Ta8Sn (1 1 0) surface in I4/mmm, 13.9 Å film | DFT-PBEsol | DOS within ~0.2 eV of E_F: 1.077 states/eV per atom
Ta3Ag2, slab cut parallel to the (110) plane, about 7 Å thick, with Cd for the outermost Ag | HSE12s | DOS within ~0.2 eV of E_F: 0.677 states/eV per atom
W4Mo5 in I4/mmm | DFT-r2SCAN | DOS within ~0.2 eV of E_F: 0.491 states/eV per atom
TaZn3 (10-10) surface in P63/mmc, 11.9 Å film | DFT-HSE06 | DOS within ~0.2 eV of E_F: 0.322 states/eV per atom
VSiTe in P4/nmm | HSE06+D3(BJ) | DOS within ~0.2 eV of E_F: 0.420 states/eV per atom
MoReS3Te in Pmn21, two-dimensional structure, 1 layer | r2SCAN+D3(BJ)-ATM (remark: doubtful: the differences between the cells may be largely numerical noise or rounding) | DOS within ~0.2 eV of E_F: 0.635 states/eV per atom
ScCoTiSi2 in C2/m | DFT-PBEsol | DOS within ~0.2 eV of E_F: 0.594 states/eV per atom | Hill-averaged shear modulus G_H: 95.28 GPa | Hill-averaged Young's modulus: 235.9 GPa | VRH Poisson's ratio: 0.238 | aggregate compressional wave velocity V_P: 7.635 km/s | polycrystalline shear wave velocity: 4.478 km/s
W2Mo8Cr (1 0 0) surface in C2/m, 7.6 Å film | DFT-HSE06 | DOS within ~0.2 eV of E_F: 0.638 states/eV per atom